Calculated properties

PBEsol run on PdNi in R-3m, (11-20) surface, 5.4 Å film finished: density of states within about 0.2 eV of the Fermi energy = 1.879 states/eV per atom, spin polarization around the Fermi energy = -84.39 %, maximum spin magnetic moment on a single atom = 0.955 μB
PBEsol run on GdZnSi in P-6m2, (11-20) surface, 8.2 Å film finished: density of states within about 0.2 eV of the Fermi energy = 0.823 states/eV per atom, spin polarization around the Fermi energy = -6.43 %, maximum spin magnetic moment on a single atom = 6.852 μB
PBEsol run on TaRuN in P4/nmm, (100) surface, 4.5 Å film finished: density of states within about 0.2 eV of the Fermi energy = 0.861 states/eV per atom
PBE run on L12 Ni3Mn (111) surface, 6.2 Å film finished: density of states within about 0.2 eV of the Fermi energy = 1.226 states/eV per atom, spin polarization around the Fermi energy = -38.74 %, maximum spin magnetic moment on a single atom = 3.668 μB
PBEsol run on Bi2Tl (11-20) surface in P6/mmm, 14.4 Å film (remark: doubtful) finished: density of states within about 0.2 eV of the Fermi energy = 0.439 states/eV per atom
revPBE run on TiSSe in P3m1, two-dimensional (2D) nanosheet, 2 layers finished: density of states within about 0.2 eV of the Fermi energy = 0.236 states/eV per atom
PBEsol run on B2 CuPd in Pm-3m (remark: doubtful) finished: density of states within about 0.2 eV of the Fermi energy = 0.705 states/eV per atom
PBEsol run on AlCu4 (10-11) surface in R-3m, 4.5 Å film finished: density of states within about 0.2 eV of the Fermi energy = 0.329 states/eV per atom
RPBE run on MoW (010) surface in Cmmm, 11.1 Å film finished: density of states within about 0.2 eV of the Fermi energy = 0.750 states/eV per atom
PBE run on LiAl3 in I4/mmm finished: density of states within about 0.2 eV of the Fermi energy = 0.333 states/eV per atom, mean magnitude of the group velocity on the Fermi surface = 11.06 10⁵ m/s
r²SCAN+rVV10 run on RuCoNi in P21/m finished: density of states within about 0.2 eV of the Fermi energy = 1.038 states/eV per atom, spin polarization around the Fermi energy = -12.12 %, maximum spin magnetic moment on a single atom = 1.796 μB
optB88-vdW run on ScBC, (11-20) film, about 7 Å thick finished: density of states within about 0.2 eV of the Fermi energy = 0.431 states/eV per atom